Simulation summary

a free-standing (111) film of 10 cation layers cut from polar orthorhombic (Pca21) Hf0.5Zr0.5O2, polar axis c, Hf and Zr in alternate planes, bare; r²SCAN+rVV10 (remark: not checked against measurements); effective coordination number (ECN) in cation layer 7, counting from the positively polarised face: 6.6; effective coordination number (ECN) in cation layer 8, counting from the positively polarised face: 6.6; effective coordination number (ECN) in cation layer 9, counting from the positively polarised face: 6.6; effective coordination number (ECN) in cation layer 10, counting from the positively polarised face: 5.6